{"compound": "ZnGeN₂", "space_group": "P3m1", "system": "C-for-N substitution (C_N) (next to 1 Ge and 3 Zn), 1 in 18", "method": "DFT-PBE", "remark": "doubtful: the moment doesn't fit the electron count, so bands are partly filled on this k-mesh", "net spin moment of the cell [μB]": 0.704, "largest spin moment on one atom [μB]": 0.144}